monoclinic hafnium oxide [P21/c], interstitial oxygen, charge -1, spin 1/2, about C1 symmetry, nucleus: Hf with 8 O at 2.06 to 2.31 Å, 2.1 Å from the atom with the most spin / HSE06 hybrid DFT (remark: this charge is never the stable one; the isotropic part lacks core polarization) / principal component of A(¹⁷⁷Hf) with the smallest absolute value: -25.9 MHz / ¹⁷⁷Hf principal hyperfine coupling constant (middle by magnitude): -26.4 MHz / ¹⁷⁷Hf principal hyperfine coupling constant (largest in magnitude): -27.9 MHz
amorphous 10:1:1 indium-gallium-zinc oxide, In atom (neighbours O at 2.04, 2.06, 2.07, 2.21 and 2.23 Å; nearest metal In at 3.08 Å; 4.57 Å from the defect) at an O vacancy (charge +1; the missing O was bonded to 3 In; nearest metals In at 1.7 Å, In at 2.2 Å, In at 2.3 Å, In at 3.2 Å and In at 3.6 Å) / r2SCAN meta-GGA (remark: a learned potential made the glass; this form is never the stable one in HSE06) / site-projected s spin magnetisation (PAW sphere): 0.002 electrons / p-orbital spin population in the atom's PAW sphere: 0.002 electrons / d-orbital spin population in the atom's PAW sphere: 0.002 electrons
grain boundary diffusion of Cu along the Σ7 (321)[-111] symmetric tilt boundary in fcc Al / GGA-PBEsol (remark: the same calculation in r2SCAN missed its lab check) / [-111] diffusion activation energy, migration plus any defect formation: 0.96 eV / [1-45] diffusion activation energy, migration plus any defect formation: 0.96 eV / activation energy in the easiest direction minus the bulk value: -0.38 eV / activation energy in the easiest direction minus the bulk value, plus the segregation energy: -0.80 eV
F-terminated m-ZrO2(-111) (18.0 F nm⁻²), reaction Zr* + NH3(g) → Zr(NH3)* at a top Zr atom (originally bonded to already come out onto the surface, 6.4 Å from its site, and has 6 F), on a reconstructed surface, cell area 1.33 nm² / r2SCAN+rVV10 (remark: not checked against measurements; includes a rearrangement of the surface; the surface has many rebuilt forms, and lower ones may exist; the surface is metastable, as it has a lower form) / reaction energy of ligand uptake: -1.46 eV
a-InGaZnO4, O atom (neighbours Ga at 1.94 Å (which has 4 O), In at 2.25 Å (4 O), In at 2.27 Å (4 O), In at 2.27 Å (6 O); 2.82 Å from the defect) at an O vacancy (charge +1; the missing O was bonded to 2 In and 1 Zn; nearest metals In at 1.9 Å, In at 2.2 Å, Zn at 2.5 Å, Ga at 3.4 Å and Ga at 3.6 Å) / LAK on r2SCAN geometries (remark: not checked against measurements; a learned potential made the glass; this form is never the stable one in HSE06) / ¹⁷O a_iso: -130 MHz / ¹⁷O hyperfine coupling A_xx (smallest-magnitude principal value): -108 MHz / intermediate-magnitude principal component of the oxygen-17 hyperfine interaction: -109 MHz / ¹⁷O hyperfine coupling A_zz (largest-magnitude principal value): -174 MHz
6-atom tungsten nucleus on the clean MgO(100) surface, best structure from the search, no reaction with the substrate / r2SCAN+rVV10 (remark: this method missed its lab check) / binding energy per atom relative to isolated adatoms (positive = bound): 3.54 eV / adatom detachment energy (one atom, final state an isolated adatom): 4.50 eV / E/atom above the bulk metal: 3.44 eV / energy released per atom on forming the adsorbed cluster from free gas-phase atoms (positive if exothermic): 4.91 eV / energy required to break up into separate 4- and 2-atom clusters on the surface: 5.68 eV / energy required to break up into separate 3- and 3-atom clusters on the surface: 6.56 eV
gas-phase dissociative ionization e⁻ + HfH(NMe2)2 → HfH(NMe2)⁺ + NMe2 + 2 e⁻ / r2SCAN-D4//ωB97X-D3(BJ) (remark: not checked against measurements) / 0 K thermochemical limit for the reaction: 10.20 eV
Pd2Si [P-62m], 0.2 at.% excess Si / RPBE + transition-state theory with r2SCAN vibrations (remark: the same calculation in r2SCAN missed its lab check on diffusion in compounds; the crystal distorts easily, so it may depend on the cell; a lower path may exist) / diffusion activation energy Q in the c direction at 300 °C for net transport of entire formula units (not tracer diffusion): 1.30 eV
gaseous gallium monochloride (GaCl), Ga atom (bonded to Cl), isolated-molecule calculation / RPBE ΔSCF on r2SCAN+rVV10 geometries (remark: its lab check passed, but lacked some of these elements; its calibration, in a metal, may not carry over) / E_B(Ga 2p3/2) (E_vac = 0, calibrated to one experimental line): 1125.19 eV
Si (Fd-3m) with Sb on 0.463% of the Si sites (2.3×10²⁰ cm⁻³), periodic array of neutral dopants, at the undoped r2SCAN lattice, no spin-orbit coupling / LAK on r2SCAN geometries (remark: not checked against measurements) / electron–dopant scattering potential (rms matrix element × cell volume) for states 0.39 Å⁻¹ apart and 0.00 eV from the band edge: 17 eV Å³
alpha-quartz SiO2 [P3221], C on O's site, net spin 0 μB at charge +2 and 1 μB at charge +1 / DD-r2SCAN (remark: one charge is never the lowest (negative U); such values missed their lab check) / classical (Franck-Condon) emission energy for radiative electron capture at charge +2: 5.19 eV / vertical photoionization energy for electron emission from charge state +1: 8.52 eV / vertical emission energy for radiative capture of a hole by the defect in charge state +1: 2.07 eV / vertical excitation energy from the VBM to the defect level, initial charge state +2: 5.39 eV
anatase TiO2 co-doped with 1 Ca substituting for Ti and 2 interstitial H per 8 formula units, lowest in energy of the arrangements tried, cell shape and volume relaxed, space group P1 / r2SCAN+rVV10 (remark: not checked against measurements) / effective number of nearest neighbors around Ca: 5.8 / maximum displacement of calcium atoms from their ideal sites: 0.08 angstrom / maximum displacement of oxygen atoms from their ideal sites: 0.91 angstrom / mean bond distance around H: 0.976 angstrom / shortest H–X bond (X = any bonded atom): 0.972 angstrom / effective number of nearest neighbors around H: 1
amorphous Si3N4 with 4.3 NH2 and 4.3 NH per nm², N atom (bonded to 2 C and Mo, and to Si of the surface) of intact adsorbed Mo(NMe2)4, coverage 0.86 per nm² / r2SCAN+rVV10 (remark: one small patch, and a learned potential made the glass; the surface is metastable, as it has a lower form; partly dissociated, with a bond stretched by over 18%; a bond of the surface opens) / N–C bond length: 1.48 angstrom / N–Mo bond length: 2.30 angstrom / bond length between adsorbate N and surface Si: 1.82 angstrom / z − z(top heavy atom of the adsorbate-free surface): 0.3 angstrom
niobium arsenide (NbAs) [I41md], freestanding (100) thin film (t = 1.21 nm), 7-layer slab at 300 K, current in the [001] direction / PBEsol on rescaled r2SCAN geometries (remark: not checked against measurements; functionals differ widely on its moments) / width-normalized ballistic conductance at ΔE_F = -0.2 eV: 2.65 G₀/nm / width-normalized ballistic conductance at ΔE_F = -0.1 eV: 2.79 G₀/nm / width-normalized ballistic conductance at ΔE_F = +0.1 eV: 1.49 G₀/nm / width-normalized ballistic conductance at ΔE_F = +0.2 eV: 2.19 G₀/nm
the gas-phase dissociation GeFI → GeI + F / B2GP-PLYP-D3(BJ)//ωB97X-D3(BJ) (remark: not checked against measurements) / bond cleavage energy at 0 K: 5.25 eV
amorphous indium-zinc oxide (1:1 In:Zn), O atom (bonded to 1 In and 3 Zn; 2.84 Å from the defect) at an O vacancy holding one H (charge -1; as H on metal; the missing O was bonded to 1 In and 3 Zn; nearest metals Zn at 1.8 Å, Zn at 2.1 Å, In at 2.2 Å, Zn at 2.4 Å and Zn at 3.3 Å) / LAK on r2SCAN geometries (remark: such values missed their lab check; a learned potential made the glass; it may ionize in a larger cell; metals trap two of the electrons, and in HSE06 such forms are almost never as stable as charge +1; the sign means little, as η is near 1) / C_Q(¹⁷O): -1.56 MHz
an extra In atom in amorphous WN, relaxed from the largest voids, mean over sites / PBEsol on r2SCAN geometries (remark: the same calculation in r2SCAN missed its lab check; a learned potential made the glass; the glass settled further at some sites; other atoms move most in some hops; single hops understate the barrier to diffusion) / lowest single-hop migration barrier: 2.14 eV / solution energy at the saddle point of the lowest-barrier hop, relative to bulk In: 3.72 eV
Hf0.5Zr0.5O2 in space group Pca2₁ (No. 29), (111) thin film under +2% biaxial strain, one quasirandom Hf16Zr16O64 supercell / r2SCAN+rVV10 (remark: not checked against measurements) / calculated E_g: 4.52 eV
neutral Ir atom interacting with a neutral Tl atom in vacuum, zero of energy at infinitely separated atoms, lowest electronic state obtained / scalar-relativistic r2SCAN (remark: not checked against measurements; lacks spin-orbit coupling, which matters here) / V(r = 1.2 Å): 149.3 eV / V(r = 1.3 Å): 96.51 eV / V(r = 1.4 Å): 62.13 eV / V(r = 1.5 Å): 39.67 eV / V(r = 1.6 Å): 24.99 eV / V(r = 1.8 Å): 9.030 eV
on Rh(211), the step Rh(CH3C(O)CHC(CH2)O)(a) → Rh(a) + CH3C(O)CHC(CH2)O(a) / RPBE//rev-vdW-DF2 (remark: the barrier may be far too high, as the path may not begin at the reactant's lowest pose) / activation energy (E_a) relative to the adsorbed reactant state: 1.01 eV
gas-phase dissociative ionization e⁻ + GeMe3Br → GeMe2Br⁺ + CH3 + 2 e⁻ / ωB97M-V//ωB97X-D3(BJ) (remark: not checked against measurements) / 0 K thermochemical limit for the reaction: 10.22 eV
amorphous gallium-zinc oxide (1:5 Ga:Zn), Zn atom (neighbours O at 1.88, 1.96 and 2.02 Å; H at 1.66 Å; nearest metal Zn at 2.84 Å; 1.66 Å from the defect) at an O vacancy holding one H (charge -1; as H on metal; the missing O was bonded to 1 Ga and 3 Zn; nearest metals Zn at 1.4 Å, Zn at 1.9 Å, Zn at 2.0 Å, Ga at 2.3 Å and Zn at 3.3 Å) / LAK on r2SCAN geometries (remark: such values missed their lab check; a learned potential made the glass; it may ionize in a larger cell; metals trap two of the electrons, and in HSE06 such forms are almost never as stable as charge +1) / ⁶⁷Zn NMR quadrupolar coupling parameter C_Q: 14.8 MHz / asymmetry parameter η of the electric field gradient tensor: 0.63
Si [Fd-3m], in tension along [211], other stresses relaxed / r2SCAN meta-GGA / tensile Cauchy stress σ at a strain of 15%: 20.2 GPa / tensile Cauchy stress σ at a strain of 17.5%: 21.5 GPa / tensile Cauchy stress σ at a strain of 20%: 22.1 GPa / tensile Cauchy stress σ at a strain of 22.5%: 21.9 GPa / tensile Cauchy stress σ at a strain of 25%: 20.9 GPa
first transition state in the aqueous cleavage of the Si-N bond of Si(NHSiH3)(OH)2-NHSiH3 (a cluster model of silicon nitride) by water, 3 further explicit waters, in pure water, associative path; at this point: Si-O forms and 2 H transfers / ωB97M-V/SMD//B3LYP-D4 / Wiberg index of the scissile Si–N bond to the leaving group: 0.67 / IAO charge on the central Si atom: 1.77 e / intrinsic atomic orbital (IAO) charge of the departing nitrogen: -1.16 e / Wiberg index for the partially formed Si-O bond: 0.50
W (110), bare, reaction MoCl5 → MoCl5* (between the inhibitors) at a full inhibitor layer of ethanol (bound by EtOH → C2H5O* + ½ H2; 6.7 per nm²), less one molecule per cell,, 1.48 nm² slab cell, gas phase at 10 Pa / transition-state theory on r2SCAN+rVV10 (remark: not checked against measurements; each molecule is taken to wait as the bound ion; from a constrained structure, not a true saddle; the adsorbed precursor is ionized, so this holds only at about one per cell; the inhibitors move aside, over an unknown barrier; the reference layer relaxed to a lower form; the top may be a constrained point on the way into the layer; with estimated vibrations) / log10(r_net / s⁻¹) per site at 250 °C, competing reactions neglected: 3.5 / log10(r_net / s⁻¹) per site at 400 °C, competing reactions neglected: 4.1 / log10(r_net / s⁻¹) per site at 550 °C, competing reactions neglected: 4.0
Ge–O bond cleavage in Ge(OGeH3)(OH)2-OGeH3 (a cluster model of GeO2) by H2O2 in aqueous solution with the reagent's O–O bond left intact, plus 3 explicit H2O, etchant conc. 1 M, proceeding associatively / PBE0-D3(BJ)/SMD//B3LYP-D4 (remark: this method missed its lab check; a lower path may exist) / maximum Gibbs energy rise from the reactants or any minimum to a later transition state at 25 °C: 73.2 kJ mol⁻¹ / lg(k/s⁻¹) per bond from Eyring theory at 25 °C and c(etchant) = 1 mol/L: 0.0
Ca-Hf co-doped h-BN-like Al0.75Sc0.25N (2.08% Ca, 2.08% Hf of cation sites), constrained to be planar, fully relaxed, single Al34Sc12HfCaN48 SQS / HSE06 on r2SCAN+rVV10 geometries (remark: not checked against measurements) / valence band offset relative to the wurtzite phase (anion-aligned): 1.16 eV / conduction band minimum relative to that of the wurtzite phase, anion-aligned: -0.47 eV
Zn-doped anatase TiO2 with 1 Zn substituting for Ti and 1 oxygen vacancy per 16 formula units, stress-free Pm cell, most stable ordering found, in the frame of the ideal anatase cell with a ≤ b / DFT-LDA (remark: not checked against measurements; the cell is polar, so this may be a frozen ferroelectric's response; includes local shifts around the defects) / ionic polarization calculated from formal charges: 2.8 μC cm⁻²
clean (110) surface of RuAl, Si atom (in C6H15O3Si; bonded to 3 O, and to Ru of the surface) of reacted Si(OEt)4 (split into C6H15O3Si (on Al and Ru) and C2H5O (on Al and Ru)), coverage = 1.00/nm2 / RPBE ΔSCF on r2SCAN+rVV10 geometries (remark: its lab check passed, but had no case like this; other products may be lower) / binding energy E_b of the silicon 2p3/2 level with respect to the Fermi energy after calibration to one experimental line: 101.29 eV
gas-phase reaction SnH3(OMe) → SnH4 + HCHO / PBE0-D3(BJ) (remark: not checked against measurements) / enthalpy of activation at 298 K (one step): 217.8 kJ mol⁻¹ / single-step entropy of activation, ΔS‡, at 298 K and 1 bar: -8 J/(mol K)
gaseous SbCl5, name: antimony pentachloride / ωB97X-D3(BJ) / shortest distance from the central antimony atom to a ligand chlorine atom: 2.283 angstrom / center-to-ligand d_max(Sb–Cl): 2.326 angstrom / min ∠Cl-Sb-Cl: 90 ° / largest chlorine–antimony–chlorine bond angle: 180 °
amorphous 1:1:4 indium-gallium-zinc oxide, Zn atom (neighbours O at 1.95, 1.96 and 1.97 Å; nearest metal Zn at 2.84 Å; 2.08 Å from the defect) with the most spin in its sphere at an O vacancy (charge +1; the missing O was bonded to 4 Zn; nearest metals Zn at 1.9 Å, Zn at 2.1 Å, Zn at 2.3 Å, Zn at 3.1 Å and In at 3.5 Å) / LAK on r2SCAN geometries (remark: not checked against measurements; a learned potential made the glass; the isotropic part lacks core polarization; this form is never the stable one in HSE06) / A_iso(⁶⁷Zn): 237 MHz / smallest-magnitude ⁶⁷Zn A-tensor principal component: 227 MHz / principal ⁶⁷Zn hyperfine coupling constant of intermediate magnitude: 227 MHz / ⁶⁷Zn hyperfine principal value (largest in magnitude): 257 MHz